Computed values

Calculations on the reaction Zr-O + HCl → Zr-Cl + H-O of one molecule with one Zr-O bond in a-Zr2Al2O7 (at one 2.17 Å bond picked for a low transition state and for a low product, with the attacked Zr bonded to 7 O, and the leaving O to 1 Al and 2 Zr at angles of 99° and 138° to the bond, in the product) with r2SCAN+rVV10 (remark: a learned potential made the glass; other bonds change too; the molecule falls apart with no barrier; the attacked bond doesn't fully break) yield a partial charge of the attacked zirconium from Bader analysis of 2.66 e, a partial charge (Bader) on the leaving O of -1.39 e, a Bader charge on the Cl atom of the molecule of -0.80 e and a Bader charge of the transferred hydrogen of 0.60 e.